First-principles data

We ran PET-OMAD-S (machine-learned potential) on Ge3Si7 in Imm2 and found that its ΘD (elastic) is 454.3 K.
We ran rev-vdW-DF2 on CdPbO2 in P4mm (at 3 GPa) and found that its average volume per atom is 16 A^3/atom.
When VCo2NiSi2 in Pmc21 is calculated with PBE, the E_f is -0.5 eV per atom.
When ordered InP0.5As0.25Sb0.25 in No. 160 (+0.8% (0001) biaxial strain) is calculated with GFN1-xTB (tight binding), the average volume per atom is 29 A^3/atom.
We ran LDA on S1 Se7 V1 W3 in No. 156 and found that its density of states N(E) averaged over approximately EF ± 0.4 eV is 0.232 states/eV per atom, its spin polarization near EF is -3.44 % and its largest atomic spin magnetic moment is 0.196 μ_B.
When cubic zirconium mononitride is calculated with PBE, the C44 is 119.0 GPa, the ν (Hill average) is 0.249, the longitudinal acoustic velocity (polycrystalline average) is 7.921 km/s, the transverse elastic wave velocity in the polycrystal is 4.580 km/s and the ΘD (elastic) is 657.9 K. When ZrN (Fm-3m) is measured, the C44 is 138 GPa (rock salt), the Poisson's ratio is 0.25 and the Debye temperature is 515 K (calorimetric).
We ran PBE+D3(BJ) on Mg2ZnO3 in C2/m (C2/m order with 50% unlike pairs) (remark: doubtful: it includes the strain energy of another functional's geometry) and found that its E_f is -2.3 eV per atom.
When Al1 F1 Pb1 S2 in No. 123 (sheared by +2.25% between the [001] and [100] axes) is calculated with PET-MAD-S 1.6 (machine-learned potential), the min. optical phonon freq. at Γ (imag. as negative) is -29.68 cm^-1.
When ordered Hf0.5Zr0.5SiO4 in No. 82 is calculated with PBE, the calculated density is 6.274 g/cc, the average nearest-neighbor distance is 1.746 Å, the unit-cell edge length a is 4.763 Å, the c is 10.59 Å and the mean bond length between the Si site and its 4 nearest neighbours is 1.666 Å.
When As1 N4 Sc2 Ta1 in No. 187 is calculated with PBEsol, the density of states N(E) averaged over approximately EF ± 0.2 eV is 0.067 states/eV per atom.
When ordered Ba0.5Sr0.5Zr0.5Ti0.5O3 in No. 25 is calculated with LDA, the CBM effective mass is 0.58 m_e.
We ran revPBE on Ni3 W4 in No. 42 and found that its density of states N(E) averaged over approximately EF ± 0.2 eV is 0.840 states/eV per atom.
When Ga5As3Sb2 in Cm (-0.75% biaxial strain in the (001) plane) is calculated with PBEsol, the calculated energy gap is 0.0 eV. Experimentally, GaAs0.6Sb0.4 (alloy, F-43m) has a band gap of 0.95 eV (298 K, E0 transition; flash-evaporated films and bulk samples, optical measurement).
We ran PBEsol on N2 S1 Si1 Sr6 in No. 123 and found that its average volume per atom is 26 A^3/atom.
When ordered Sn0.5Si2Ge1.5C in No. 8 (+2% strain applied along the [001] axis) is calculated with PBEsol, the largest Si–ligand distance in the first coordination shell is 2.081 Å and the mean transverse normal strain is -0.326 %.
We ran r2SCAN on zinc indium selenide in No. 82 (+1.5% (001) biaxial strain) and found that its out-of-plane strain ε⊥ for the (001) orientation is -1.562 %.